Crystal & Space group & Case & Theory & Remark & Result & experiment \\
\hline
Ti$_{6}$Si$_{2}$C & P-62m, hexagonal & - & HSE06 hybrid DFT & - & theoretical bandgap energy 0.00 eV & - \\
WRuIrRh & Pmmm, orthorhombic & - & HSE06 hybrid DFT & without LO-TO splitting & maximum zone-center phonon frequency (no LO-TO splitting) 224 cm⁻¹ & - \\
Ca$_{2}$CdZnSe$_{2}$S$_{2}$ & C2, monoclinic & - & r2SCAN+D3(BJ)-ATM & - & electron effective mass m* 0.24 m₀ & - \\
PdPt5Ag2 & Immm & -0.8% uniaxial strain along [001] & rMS-RPBEl & - & cell volume per atom 15.3 Å3/atom & - \\
Hf$_{2}$Rh & I4/mcm, tetragonal & - & DFT (PBEsol) & without LO-TO splitting & maximum zone-center phonon frequency (no LO-TO splitting) 222 cm⁻¹ & - \\
La$_{2}$GaCoO$_{6}$ & R-3, rhombohedral & cell parameters taken from La$_{2}$InGaO$_{6}$ & HSE06 hybrid DFT & without LO-TO splitting & maximum zone-center phonon frequency (no LO-TO splitting) 611 cm⁻¹ & - \\
Mg$_{3}$WN$_{3}$ & Cmcm, orthorhombic & - & DFT (PBEsol) & - & formation enthalpy -0.68 eV/atom & - \\
NaAlO$_{2}$ & P6$_{3}$/mmc, hexagonal & - & SCAN & - & theoretical bandgap energy 2.23 eV & - \\
TaNbCr$_{4}$ & I-4m2, tetragonal & - & DFT (PBEsol) & - & cell volume per atom 13.5 Å3/atom & - \\
SbSO$_{3}$F & P2$_{1}$/m, monoclinic & - & r2SCAN meta-GGA & - & ω$_{max}$(Γ) of the simulation cell 990.3 cm⁻¹ & - \\
TiLi$_2$I$_6$ & R$\bar{3}$, no. 148 & same cell size and shape as Li$_2$HfI$_6$ & HSE06+D3 & - & lowest Γ-point phonon frequency excluding acoustic modes (imaginary reported as negative) 42.88 cm⁻¹ & - \\
Ga$_{2}$CS & I-42d, tetragonal & -3.6% (100) biaxial strain & mTASK & - & theoretical direct gap E$_{g}$,dir 2.435 eV & - \\
LiZrPtGa & F-43m, cubic & - & PET-MAD-S 1.6 (machine-learned potential) & - & Hill shear modulus 43.37 GPa; Hill-averaged Young's modulus 117.2 GPa; elastic modulus C$_{11}$ 157.0 GPa; elastic modulus C$_{12}$ 119.0 GPa; elastic modulus C$_{44}$ 74.52 GPa; Poisson's ratio (Hill) 0.352 & - \\
NaBa$_{2}$AgBr$_{6}$ & R3, rhombohedral & under 1 GPa & r2SCAN meta-GGA & - & cell volume per atom 32.7 Å3/atom & - \\
LaGe$_{2}$NbO$_{8}$ & I-4m2, tetragonal & - & DFT (PBEsol) & without LO-TO splitting & maximum zone-center phonon frequency (no LO-TO splitting) 859 cm⁻¹ & - \\
CdSnSe$_{2}$ & P4/mmm, tetragonal & cell parameters taken from PbSnSe$_{2}$ & r2SCAN meta-GGA & without LO-TO splitting & maximum zone-center phonon frequency (no LO-TO splitting) 93 cm⁻¹ & - \\
AgCd$_{2}$AlTe$_{4}$ & I-42m, tetragonal & under 6 GPa & DFT (PBEsol) & without LO-TO splitting & maximum zone-center phonon frequency (no LO-TO splitting) 342 cm⁻¹ & - \\
Ca$_{2}$CuNiGe$_{2}$ & P-4m2, tetragonal & - & DFT (PBEsol) & - & cell volume per atom 19.0 Å3/atom & - \\
VSn$_{2}$Se$_{6}$ & R-3, rhombohedral & - & mBEEF & not the ground state; doubtful & electronic density of states near the Fermi level (within about 0.2 eV) 0.518 states/eV per atom & - \\
InAl2NAs2 & I-4m2 & +3% biaxial strain in the (001) plane & SCAN+rVV10 & - & ΔE vs. the undeformed cell 13.88 meV per atom; mean in-plane stress (negative in compression) 3.975 GPa & - \\
face-centered tetragonal In & - & - & DFT (PBEsol) & - & electrical resistivity at 300 K 7.4 μΩ cm & resistivity 8.2 μΩ cm (273 K, ideal part, residual resistivity excluded; mean over directions) \\
AgCuZnSiSe4 & I-4 & - & HSE12 & - & cell volume per atom 22.9 Å3/atom & - \\
Ag$_{3}$SO$_{4}$F & P-43m, cubic & - & HSE06 hybrid DFT & - & formation enthalpy -0.97 eV/atom & - \\
B$_{5}$PAs$_{2}$Sb$_{2}$ & Imm2, orthorhombic & - & optPBE-vdW & - & formation enthalpy 0.15 eV/atom & - \\